When gaseous Ni(PH2)Cl is calculated with ωB97M-V//ωB97X-D3(BJ) (remark: the singlet is spin-contaminated, so the true gap may be twice this), the singlet–triplet gap (ES − ET) is 23.2 kJ/mol.